Formula, Symmetry, Case, Functional, Remark, Result
Ta2WSiC4, #156, -0.8% biaxial strain in the (0001) plane, r²SCAN+SOC, -, density of states N(E) averaged over approximately EF ± 0.2 eV 0.454 states/eV per atom; strain-induced change in total energy 1.839 meV per atom; ⟨σ∥⟩ (tension positive) -2.862 GPa
LaTi2Si4, #139, on the lattice of LaTi2Ga4, GGA-PBEsol, -, density of states N(E) averaged over approximately EF ± 0.2 eV 0.529 states/eV per atom
Ta2ZrMoP4, Pmm2, on the lattice of Ta2NbMoP4, HSE, -, density of states N(E) averaged over approximately EF ± 0.2 eV 0.162 states/eV per atom
TiRu4Pt, #216, on the lattice of TiCo4Pt, SCAN+rVV10, -, density of states N(E) averaged over approximately EF ± 0.2 eV 1.078 states/eV per atom
TiMoZnAl, #47, on the lattice of TiMoAuAl, HSE, -, density of states N(E) averaged over approximately EF ± 0.2 eV 0.314 states/eV per atom; ⟨vF⟩ 5.776 10⁵ m/s
AgIn, #51, -, GGA-PBEsol, -, density of states N(E) averaged over approximately EF ± 0.2 eV 0.282 states/eV per atom; ⟨vF⟩ 8.991 10⁵ m/s; orientationally averaged unscreened plasma frequency 6.761 eV; orientationally averaged ρλ figure of merit 12.53 10⁻¹⁶ Ω m²
HfRu2Si2, #139, on the lattice of HfNi2Si2, revTPSS, -, density of states N(E) averaged over approximately EF ± 0.2 eV 0.619 states/eV per atom
LuTaN2, P63/mmc, -, TM, -, density of states N(E) averaged over approximately EF ± 0.2 eV 0.022 states/eV per atom
HfRuRhIn, #216, -, r²SCAN, -, density of states N(E) averaged over approximately EF ± 0.2 eV 0.115 states/eV per atom; orientationally averaged unscreened plasma frequency 2.151 eV; orientationally averaged ρλ figure of merit 61.26 10⁻¹⁶ Ω m²
HgNi, Pm-3m, -, DFT-LDA, -, density of states N(E) averaged over approximately EF ± 0.2 eV 0.589 states/eV per atom; ⟨vF⟩ 5.656 10⁵ m/s
BaPd2Al, Pmmn, -, r²SCAN+rVV10, doubtful, density of states N(E) averaged over approximately EF ± 0.2 eV 0.378 states/eV per atom
hcp Al, #194, +1.6% uniaxial strain along [0001], HSE, "doubtful: the k-mesh, or the interpolation on it, may be too coarse", density of states N(E) averaged over approximately EF ± 0.2 eV 0.382 states/eV per atom
Ta4TiCN4, #156, -, PBEsol+SOC, -, density of states N(E) averaged over approximately EF ± 0.2 eV 0.395 states/eV per atom; largest on-site spin moment 0.419 μB; max. abs. orbital moment on a single atom 0.015 μB
YScCTe, #164, on the lattice of YScCSe, AM05, -, density of states N(E) averaged over approximately EF ± 0.2 eV 0.205 states/eV per atom
CaLiAuAl, #36, -, GGA-PBEsol, -, density of states N(E) averaged over approximately EF ± 0.2 eV 0.463 states/eV per atom; Voigt–Reuss–Hill shear modulus 21.09 GPa; Young's modulus E in the Hill approximation 54.99 GPa; ν_VRH 0.304; longitudinal sound velocity vl (polycrystalline) 3.712 km s⁻¹; transverse sound velocity vt of the polycrystalline aggregate 1.970 km s⁻¹
SnGe2C, R3m, -, DFT-LDA, -, density of states N(E) averaged over approximately EF ± 0.2 eV 0.043 states/eV per atom; Voigt–Reuss–Hill shear modulus 67.90 GPa; Young's modulus E in the Hill approximation 165.1 GPa; C11 198.0 GPa; C12 48.70 GPa; C13 37.14 GPa
WRh2Cu, I4/mmm, -, r²SCAN+rVV10, -, density of states N(E) averaged over approximately EF ± 0.2 eV 0.414 states/eV per atom; ⟨vF⟩ 5.921 10⁵ m/s
ReB2-type RuB2, -, -, HSEsol, -, density of states N(E) averaged over approximately EF ± 0.2 eV 0.196 states/eV per atom
YSc2InN, P4/mmm, -, GGA-PBEsol, -, density of states N(E) averaged over approximately EF ± 0.2 eV 0.456 states/eV per atom; Voigt–Reuss–Hill shear modulus 79.69 GPa; Young's modulus E in the Hill approximation 191.3 GPa; C11 208.7 GPa; C12 67.36 GPa; C13 44.07 GPa
BaCrF6, R-3m, at 4 GPa, GGA-PBEsol, -, density of states N(E) averaged over approximately EF ± 0.2 eV 0.890 states/eV per atom; degree of spin polarisation around EF 100 %; largest on-site spin moment 1.685 μB
V3Cr, P4/mmm, -, optPBE-vdW, -, density of states N(E) averaged over approximately EF ± 0.2 eV 1.506 states/eV per atom; ⟨vF⟩ 3.575 10⁵ m/s
Zr3Hf2AlC2, #156, on the lattice of Zr3Ta2AlC2, SCAN, -, density of states N(E) averaged over approximately EF ± 0.2 eV 0.363 states/eV per atom
Ca2Rh3Sb, #166, on the lattice of Ca2Rh3As, r²SCAN, -, density of states N(E) averaged over approximately EF ± 0.2 eV 0.488 states/eV per atom; orientationally averaged unscreened plasma frequency 3.791 eV; in-plane Drude plasma frequency 3.430 eV; Drude ħω_p (c-axis component) 4.426 eV; orientationally averaged ρλ figure of merit 16.53 10⁻¹⁶ Ω m²; in-plane ρλ product 18.02 10⁻¹⁶ Ω m²
ZrIrAl, P63/mmc, -, WC, -, density of states N(E) averaged over approximately EF ± 0.2 eV 0.447 states/eV per atom
Ag3SeF2, #71, -, GGA-PBEsol, -, density of states N(E) averaged over approximately EF ± 0.2 eV 0.235 states/eV per atom; Voigt–Reuss–Hill shear modulus 5.95 GPa; Young's modulus E in the Hill approximation 17.35 GPa; ν_VRH 0.458; longitudinal sound velocity vl (polycrystalline) 3.195 km s⁻¹; transverse sound velocity vt of the polycrystalline aggregate 0.893 km s⁻¹
ZrPtPdZn, #119, -, DFT-LDA, -, density of states N(E) averaged over approximately EF ± 0.2 eV 0.467 states/eV per atom; ⟨vF⟩ 2.489 10⁵ m/s
In3NAs2, P3m1, +1.5% uniaxial strain along [0001], v2-sregTM, -, density of states N(E) averaged over approximately EF ± 0.2 eV 0.132 states/eV per atom
BaNiZnAl2, #107, -, HISS, -, density of states N(E) averaged over approximately EF ± 0.2 eV 0.514 states/eV per atom
BiCuO4, #65, +1% biaxial strain in the (001) plane, WC, -, density of states N(E) averaged over approximately EF ± 0.2 eV 0.404 states/eV per atom
VRu, #129, -, AM05, -, density of states N(E) averaged over approximately EF ± 0.2 eV 0.835 states/eV per atom; ⟨vF⟩ 3.686 10⁵ m/s
VCo2Zn, P4/mmm, -, DFT-LDA, -, density of states N(E) averaged over approximately EF ± 0.2 eV 1.253 states/eV per atom; ⟨vF⟩ 1.602 10⁵ m/s
Sc2C, #166, -, DFT-LDA, -, density of states N(E) averaged over approximately EF ± 0.2 eV 0.884 states/eV per atom; ⟨vF⟩ 1.875 10⁵ m/s